[r2SCAN+rVV10] Tl3InCl6 (P4_2/m, no. 84): energy above hull = 0.0 meV/atom, cohesive energy = 3.12 eV/atom, density = 5.71 g/cm³, formation energy with spin-orbit coupling = -1.301 eV/atom
[r2SCAN+rVV10] C13H14BrN3O2 (P-1, no. 2): shear modulus = 5.7 GPa, Young's modulus = 15.1 GPa, Poisson ratio = 0.33, density = 1.67 g/cm³, hydrostatic bulk modulus = 14.2 GPa, universal anisotropy index = 4.2